amorphous In-Ga-Zn oxide (In:Ga:Zn = 3:1:1), Zn atom (bonded to 4 O at 1.89 to 2.03 Å), defect-free, quenched sample 6
functional: LAK on r2SCAN geometries
remark: such values missed their lab check; a learned potential made the glass
C_Q(⁶⁷Zn): 28.4 MHz